Calculated properties

According to MACE-MPA-0 (machine-learned potential), PdNiAgIn₂ [P3m1, #156] (at 4 GPa) has a mean atomic volume of 18.0 Å³/atom.